HfMoCN(112̄0) surface in P3m1, trigonal, 4.4 Å thick by DFT (LDA) => electronic DOS in a window of about ±0.2 eV centered on the Fermi energy 0.764 states/eV per atom
NiSi, (001)-oriented film, roughly 9 Å in thickness, outermost Ni sites occupied by Ir by DFT-r2SCAN => electronic DOS in a window of about ±0.2 eV centered on the Fermi energy 0.407 states/eV per atom
WC-type NbN(112̄0) surface, 8.7 Å thick by DFT (LDA) => electronic DOS in a window of about ±0.2 eV centered on the Fermi energy 0.562 states/eV per atom
NbSiAs(100) surface in P4/nmm, tetragonal, 7.0 Å thick by DFT (LDA) => electronic DOS in a window of about ±0.2 eV centered on the Fermi energy 0.606 states/eV per atom
NaYAgIn in P4mm, (110) surface, 10.3 Å film by DFT (LDA) => electronic DOS in a window of about ±0.2 eV centered on the Fermi energy 0.634 states/eV per atom
Al in Fm-3m, (110) surface, 14.2 Å film by vdW-DF-cx => electronic DOS in a window of about ±0.2 eV centered on the Fermi energy 0.430 states/eV per atom
PtNiSi₂(010) surface in Pmc2₁, orthorhombic, 5.9 Å thick by DFT-PBE => electronic DOS in a window of about ±0.2 eV centered on the Fermi energy 0.636 states/eV per atom
WCTe in Cmc2₁, orthorhombic by PBE+D3(BJ) => electronic DOS in a window of about ±0.2 eV centered on the Fermi energy 0.490 states/eV per atom